Relaxed structures from a DFT study of HCOOH adsorbed on bare Ti(0001)

They can include metastable forms and reference structures, such as a clean host or a free molecule. Learned potentials proposed many of the starting structures, and made any amorphous part.

A slab (CH2O2Ti64, net moment 4.7 μB), relaxed in r2SCAN+rVV10 with the first 32 atoms held:
69
Lattice="11.7103 0 0 -5.8552 10.1414 0 0 0 24" pbc="T T F"
Ti 0 1.69 5
Ti 2.928 1.69 5
Ti 5.855 1.69 5
Ti 8.783 1.69 5
Ti -1.464 4.226 5
Ti 1.464 4.226 5
Ti 4.391 4.226 5
Ti 7.319 4.226 5
Ti -2.928 6.761 5
Ti 0 6.761 5
Ti 2.928 6.761 5
Ti 5.855 6.761 5
Ti -4.391 9.296 5
Ti -1.464 9.296 5
Ti 1.464 9.296 5
Ti 4.391 9.296 5
Ti 1.464 0.845 7.313
Ti 4.391 0.845 7.313
Ti 7.319 0.845 7.313
Ti 10.246 0.845 7.313
Ti 0 3.381 7.313
Ti 2.928 3.381 7.313
Ti 5.855 3.381 7.313
Ti 8.783 3.381 7.313
Ti -1.464 5.916 7.313
Ti 1.464 5.916 7.313
Ti 4.391 5.916 7.313
Ti 7.319 5.916 7.313
Ti -2.928 8.451 7.313
Ti 0 8.451 7.313
Ti 2.928 8.451 7.313
Ti 5.855 8.451 7.313
Ti 4.301 4.284 9.703
Ti 7.424 4.292 9.693
Ti 0.001 6.672 9.695
Ti -2.852 6.782 9.748
Ti 2.873 6.804 9.711
Ti -4.387 9.255 9.717
Ti 5.835 1.623 9.778
Ti -0.033 1.654 9.769
Ti 3.045 1.721 9.819
Ti 8.675 1.714 9.814
Ti 1.494 4.116 9.795
Ti -1.43 4.164 9.782
Ti 5.883 6.751 9.756
Ti 4.392 9.267 9.755
Ti -1.503 9.378 9.815
Ti 1.507 9.353 9.8
Ti 5.866 3.522 11.767
Ti 1.531 0.825 11.876
Ti 10.124 0.836 11.947
Ti 1.493 5.847 11.908
Ti -1.46 5.86 11.946
Ti 4.36 6.02 11.881
Ti 7.339 5.978 11.934
Ti -0.012 8.295 11.863
Ti -2.956 8.44 11.927
Ti 2.945 8.427 11.941
Ti 0.033 3.327 11.992
Ti 8.771 3.409 11.996
Ti 5.857 8.512 11.961
Ti 3.04 3.361 12.074
Ti 7.152 0.869 12.154
Ti 4.54 0.852 12.307
O 4.569 2.708 13.177
O 0.049 9.629 13.313
C 5.9 2.209 13.408
H 0.084 9.516 14.267
H 6.106 2.204 14.483

A slab (CH2O2Ti64, net moment 3.5 μB), relaxed in r2SCAN+rVV10 with the first 32 atoms held:
69
Lattice="11.7103 0 0 -5.8552 10.1414 0 0 0 24" pbc="T T F"
Ti 0 1.69 5
Ti 2.928 1.69 5
Ti 5.855 1.69 5
Ti 8.783 1.69 5
Ti -1.464 4.226 5
Ti 1.464 4.226 5
Ti 4.391 4.226 5
Ti 7.319 4.226 5
Ti -2.928 6.761 5
Ti 0 6.761 5
Ti 2.928 6.761 5
Ti 5.855 6.761 5
Ti -4.391 9.296 5
Ti -1.464 9.296 5
Ti 1.464 9.296 5
Ti 4.391 9.296 5
Ti 1.464 0.845 7.313
Ti 4.391 0.845 7.313
Ti 7.319 0.845 7.313
Ti 10.246 0.845 7.313
Ti 0 3.381 7.313
Ti 2.928 3.381 7.313
Ti 5.855 3.381 7.313
Ti 8.783 3.381 7.313
Ti -1.464 5.916 7.313
Ti 1.464 5.916 7.313
Ti 4.391 5.916 7.313
Ti 7.319 5.916 7.313
Ti -2.928 8.451 7.313
Ti 0 8.451 7.313
Ti 2.928 8.451 7.313
Ti 5.855 8.451 7.313
Ti -0.029 1.698 9.748
Ti 2.937 1.668 9.717
Ti 8.75 1.665 9.737
Ti 2.91 6.7 9.743
Ti 5.845 1.747 9.78
Ti -1.396 4.179 9.805
Ti 1.403 4.18 9.782
Ti 4.431 4.264 9.754
Ti 7.294 4.263 9.753
Ti -2.887 6.709 9.774
Ti 0.012 6.79 9.782
Ti 5.844 6.831 9.795
Ti -4.355 9.251 9.76
Ti -1.423 9.301 9.757
Ti 1.446 9.314 9.751
Ti 4.46 9.307 9.834
Ti 1.449 0.84 11.934
Ti 4.378 0.838 11.941
Ti 2.984 3.396 11.876
Ti 8.734 3.411 11.894
Ti -2.859 8.429 11.936
Ti 2.889 8.409 11.883
Ti 7.279 0.842 11.951
Ti 10.155 0.947 12.03
Ti 5.86 3.417 11.999
Ti -1.415 5.862 11.98
Ti 1.446 5.857 11.964
Ti 4.403 5.968 11.961
Ti 7.313 5.971 11.966
Ti 0.013 8.439 11.994
Ti 0.033 3.252 12.106
Ti 5.926 8.546 12.111
O 0.03 1.569 13.36
C 0.348 0.254 13.736
O 4.929 9.633 13.723
H 4.499 9.548 14.587
H 0.76 0.207 14.745

A slab (CH2O2Ti64, net moment 5 μB), relaxed in r2SCAN+rVV10 with the first 32 atoms held:
69
Lattice="11.7103 0 0 -5.8552 10.1414 0 0 0 24" pbc="T T F"
Ti 0 1.69 5
Ti 2.928 1.69 5
Ti 5.855 1.69 5
Ti 8.783 1.69 5
Ti -1.464 4.226 5
Ti 1.464 4.226 5
Ti 4.391 4.226 5
Ti 7.319 4.226 5
Ti -2.928 6.761 5
Ti 0 6.761 5
Ti 2.928 6.761 5
Ti 5.855 6.761 5
Ti -4.391 9.296 5
Ti -1.464 9.296 5
Ti 1.464 9.296 5
Ti 4.391 9.296 5
Ti 1.464 0.845 7.313
Ti 4.391 0.845 7.313
Ti 7.319 0.845 7.313
Ti 10.246 0.845 7.313
Ti 0 3.381 7.313
Ti 2.928 3.381 7.313
Ti 5.855 3.381 7.313
Ti 8.783 3.381 7.313
Ti -1.464 5.916 7.313
Ti 1.464 5.916 7.313
Ti 4.391 5.916 7.313
Ti 7.319 5.916 7.313
Ti -2.928 8.451 7.313
Ti 0 8.451 7.313
Ti 2.928 8.451 7.313
Ti 5.855 8.451 7.313
Ti -0.063 1.719 9.712
Ti 2.917 1.67 9.74
Ti 8.7 1.742 9.739
Ti 4.368 4.22 9.739
Ti 0.055 6.782 9.73
Ti 4.399 9.299 9.722
Ti 5.837 1.68 9.75
Ti -1.375 4.208 9.838
Ti 1.447 4.156 9.821
Ti 7.424 4.301 9.755
Ti 5.863 6.675 9.754
Ti -2.872 6.842 9.837
Ti 2.979 6.759 9.755
Ti -4.367 9.226 9.759
Ti -1.497 9.318 9.789
Ti 1.497 9.331 9.761
Ti 1.281 0.798 11.924
Ti 10.14 0.836 11.877
Ti 5.974 3.451 11.872
Ti 1.495 5.902 11.91
Ti 5.782 8.371 11.888
Ti -0.004 8.462 11.914
Ti 7.278 0.842 11.969
Ti 4.364 0.926 11.99
Ti 3.02 3.305 11.986
Ti 8.828 3.396 11.984
Ti -1.384 5.924 11.962
Ti 4.391 5.878 11.968
Ti 7.385 5.993 11.998
Ti 2.898 8.431 11.953
Ti -2.945 8.614 12.109
Ti 0.077 3.215 12.172
H -0.27 1.444 13.026
O 2.837 0.281 13.221
O 1.801 2.392 13.271
C 2.987 1.668 13.587
H 3.208 1.747 14.65

A slab (CH2O2Ti64, net moment 10.3 μB), relaxed in rev-vdW-DF2 with the first 32 atoms held:
69
Lattice="11.6682 0 0 -5.8341 10.1049 0 0 0 23.9136" pbc="T T F"
Ti 0 1.684 4.982
Ti 2.917 1.684 4.982
Ti 5.834 1.684 4.982
Ti 8.751 1.684 4.982
Ti -1.459 4.211 4.982
Ti 1.459 4.211 4.982
Ti 4.375 4.211 4.982
Ti 7.293 4.211 4.982
Ti -2.917 6.737 4.982
Ti 0 6.737 4.982
Ti 2.917 6.737 4.982
Ti 5.834 6.737 4.982
Ti -4.375 9.262 4.982
Ti -1.459 9.262 4.982
Ti 1.459 9.262 4.982
Ti 4.375 9.262 4.982
Ti 1.459 0.842 7.287
Ti 4.375 0.842 7.287
Ti 7.293 0.842 7.287
Ti 10.209 0.842 7.287
Ti 0 3.369 7.287
Ti 2.918 3.369 7.287
Ti 5.834 3.369 7.287
Ti 8.751 3.369 7.287
Ti -1.459 5.895 7.287
Ti 1.459 5.895 7.287
Ti 4.375 5.895 7.287
Ti 7.293 5.895 7.287
Ti -2.917 8.421 7.287
Ti 0 8.421 7.287
Ti 2.918 8.421 7.287
Ti 5.834 8.421 7.287
Ti 8.697 1.648 9.634
Ti 2.935 1.671 9.625
Ti 4.414 4.244 9.63
Ti -0.046 1.712 9.693
Ti 5.81 1.721 9.671
Ti -1.383 4.17 9.718
Ti 1.375 4.181 9.705
Ti 7.261 4.237 9.666
Ti -2.872 6.677 9.682
Ti 2.898 6.662 9.656
Ti 0.014 6.78 9.682
Ti 5.803 6.797 9.676
Ti -4.361 9.184 9.664
Ti -1.464 9.28 9.698
Ti 1.423 9.303 9.662
Ti 4.457 9.274 9.753
Ti 2.949 3.393 11.738
Ti 2.86 8.38 11.75
Ti 1.463 0.793 11.804
Ti 4.365 0.863 11.845
Ti 7.256 0.86 11.84
Ti 8.757 3.38 11.763
Ti -1.374 5.837 11.844
Ti 4.392 5.909 11.816
Ti 7.282 5.95 11.824
Ti -2.88 8.363 11.84
Ti 10.096 0.934 11.917
Ti 5.824 3.385 11.853
Ti 1.436 5.855 11.854
Ti 0.02 8.424 11.867
Ti 5.903 8.436 12.003
Ti 0.06 3.221 12.095
O 0.023 1.524 13.26
C 0.384 0.213 13.635
O 4.963 9.528 13.614
H 4.506 9.428 14.477
H 0.818 0.17 14.644

A slab (CH2O2Ti64, net moment 3.5 μB), relaxed in vdW-DF2 with the first 32 atoms held:
69
Lattice="11.8977 0 0 -5.9488 10.3037 0 0 0 24.384" pbc="T T F"
Ti 0 1.717 5.08
Ti 2.975 1.717 5.08
Ti 5.949 1.717 5.08
Ti 8.924 1.717 5.08
Ti -1.487 4.294 5.08
Ti 1.487 4.294 5.08
Ti 4.461 4.294 5.08
Ti 7.436 4.294 5.08
Ti -2.975 6.869 5.08
Ti 0 6.869 5.08
Ti 2.975 6.869 5.08
Ti 5.949 6.869 5.08
Ti -4.461 9.445 5.08
Ti -1.487 9.445 5.08
Ti 1.487 9.445 5.08
Ti 4.461 9.445 5.08
Ti 1.487 0.859 7.43
Ti 4.461 0.859 7.43
Ti 7.436 0.859 7.43
Ti 10.41 0.859 7.43
Ti 0 3.435 7.43
Ti 2.975 3.435 7.43
Ti 5.949 3.435 7.43
Ti 8.924 3.435 7.43
Ti -1.487 6.011 7.43
Ti 1.487 6.011 7.43
Ti 4.461 6.011 7.43
Ti 7.436 6.011 7.43
Ti -2.975 8.586 7.43
Ti 0 8.586 7.43
Ti 2.975 8.586 7.43
Ti 5.949 8.586 7.43
Ti 3.011 1.721 9.815
Ti 8.889 1.664 9.828
Ti 4.505 4.327 9.825
Ti 7.42 4.318 9.834
Ti 2.945 6.793 9.847
Ti 1.439 9.473 9.849
Ti -0.044 1.735 9.888
Ti 5.949 1.737 9.86
Ti -1.417 4.257 9.908
Ti 1.418 4.261 9.884
Ti -2.942 6.823 9.866
Ti 0.001 6.899 9.865
Ti 5.941 6.917 9.85
Ti -4.491 9.405 9.899
Ti 4.508 9.427 9.944
Ti -1.519 9.474 9.886
Ti 8.916 3.424 11.984
Ti 3.019 3.48 11.984
Ti 4.488 6.048 12.044
Ti 2.887 8.537 11.996
Ti 1.598 0.876 12.083
Ti 4.48 0.892 12.079
Ti 7.437 0.858 12.082
Ti 5.964 3.446 12.067
Ti -1.424 5.963 12.079
Ti 1.445 5.97 12.082
Ti 7.431 6.029 12.053
Ti -2.956 8.53 12.069
Ti -0.014 8.583 12.083
Ti 10.328 0.922 12.153
Ti 5.978 8.507 12.24
Ti 0.082 3.335 12.313
O -0.015 1.646 13.51
O 5.338 9.725 13.931
C 0.55 0.414 13.974
H 4.821 9.666 14.758
H 0.881 0.484 15.009

A slab (CH2O2Ti64, net moment 10.6 μB), relaxed in rev-vdW-DF2 with the first 32 atoms held:
69
Lattice="11.6682 0 0 -5.8341 10.1049 0 0 0 23.9136" pbc="T T F"
Ti 0 1.684 4.982
Ti 2.917 1.684 4.982
Ti 5.834 1.684 4.982
Ti 8.751 1.684 4.982
Ti -1.459 4.211 4.982
Ti 1.459 4.211 4.982
Ti 4.375 4.211 4.982
Ti 7.293 4.211 4.982
Ti -2.917 6.737 4.982
Ti 0 6.737 4.982
Ti 2.917 6.737 4.982
Ti 5.834 6.737 4.982
Ti -4.375 9.262 4.982
Ti -1.459 9.262 4.982
Ti 1.459 9.262 4.982
Ti 4.375 9.262 4.982
Ti 1.459 0.842 7.287
Ti 4.375 0.842 7.287
Ti 7.293 0.842 7.287
Ti 10.209 0.842 7.287
Ti 0 3.369 7.287
Ti 2.918 3.369 7.287
Ti 5.834 3.369 7.287
Ti 8.751 3.369 7.287
Ti -1.459 5.895 7.287
Ti 1.459 5.895 7.287
Ti 4.375 5.895 7.287
Ti 7.293 5.895 7.287
Ti -2.917 8.421 7.287
Ti 0 8.421 7.287
Ti 2.918 8.421 7.287
Ti 5.834 8.421 7.287
Ti -0.082 1.736 9.633
Ti 8.625 1.739 9.622
Ti 7.407 4.303 9.633
Ti 5.83 6.655 9.627
Ti 0.065 6.752 9.628
Ti 2.91 1.688 9.685
Ti 5.82 1.658 9.669
Ti 1.431 4.158 9.746
Ti 4.36 4.215 9.662
Ti 2.96 6.716 9.677
Ti -2.846 6.827 9.738
Ti -4.363 9.154 9.69
Ti 4.419 9.248 9.662
Ti -1.535 9.298 9.699
Ti 1.494 9.34 9.682
Ti -1.372 4.185 9.756
Ti 10.07 0.845 11.735
Ti 5.966 3.427 11.748
Ti 1.245 0.767 11.814
Ti 8.77 3.357 11.837
Ti -1.37 5.911 11.821
Ti 1.461 5.91 11.81
Ti 7.346 5.965 11.825
Ti 5.773 8.299 11.803
Ti -0.014 8.42 11.759
Ti 2.873 8.399 11.825
Ti 4.364 0.923 11.903
Ti 7.255 0.852 11.902
Ti 3.008 3.316 11.897
Ti 4.398 5.876 11.85
Ti -2.926 8.551 12.046
Ti 0.068 3.201 12.07
H -0.306 1.432 12.911
O 2.803 0.267 13.118
O 1.773 2.389 13.17
C 2.956 1.656 13.496
H 3.179 1.732 14.569

A slab (CH2O2Ti64, net moment 3.5 μB), relaxed in vdW-DF2 with the first 32 atoms held:
69
Lattice="11.8977 0 0 -5.9488 10.3037 0 0 0 24.384" pbc="T T F"
Ti 0 1.717 5.08
Ti 2.975 1.717 5.08
Ti 5.949 1.717 5.08
Ti 8.924 1.717 5.08
Ti -1.487 4.294 5.08
Ti 1.487 4.294 5.08
Ti 4.461 4.294 5.08
Ti 7.436 4.294 5.08
Ti -2.975 6.869 5.08
Ti 0 6.869 5.08
Ti 2.975 6.869 5.08
Ti 5.949 6.869 5.08
Ti -4.461 9.445 5.08
Ti -1.487 9.445 5.08
Ti 1.487 9.445 5.08
Ti 4.461 9.445 5.08
Ti 1.487 0.859 7.43
Ti 4.461 0.859 7.43
Ti 7.436 0.859 7.43
Ti 10.41 0.859 7.43
Ti 0 3.435 7.43
Ti 2.975 3.435 7.43
Ti 5.949 3.435 7.43
Ti 8.924 3.435 7.43
Ti -1.487 6.011 7.43
Ti 1.487 6.011 7.43
Ti 4.461 6.011 7.43
Ti 7.436 6.011 7.43
Ti -2.975 8.586 7.43
Ti 0 8.586 7.43
Ti 2.975 8.586 7.43
Ti 5.949 8.586 7.43
Ti -0.078 1.758 9.831
Ti 8.816 1.766 9.817
Ti 7.532 4.377 9.815
Ti 5.947 6.79 9.816
Ti 0.058 6.88 9.822
Ti 2.945 1.711 9.889
Ti 5.94 1.708 9.855
Ti 1.469 4.249 9.932
Ti -1.409 4.276 9.936
Ti 4.445 4.286 9.853
Ti 3.013 6.854 9.864
Ti -2.915 6.952 9.925
Ti -4.442 9.356 9.882
Ti 4.492 9.434 9.851
Ti -1.547 9.466 9.887
Ti 1.516 9.513 9.87
Ti 10.27 0.853 11.991
Ti 6.078 3.498 11.992
Ti 1.497 6.028 12.048
Ti 5.886 8.465 12.022
Ti 0.002 8.578 12.005
Ti 1.24 0.773 12.097
Ti 4.465 0.927 12.124
Ti 7.398 0.866 12.118
Ti 3.064 3.392 12.139
Ti 8.928 3.441 12.057
Ti -1.404 6.031 12.059
Ti 4.479 5.986 12.073
Ti 7.488 6.072 12.06
Ti 2.934 8.565 12.061
Ti 0.05 3.29 12.274
Ti -2.982 8.71 12.267
H -0.342 1.533 13.158
O 2.875 0.261 13.364
O 1.858 2.417 13.446
C 3.059 1.673 13.77
H 3.26 1.719 14.838
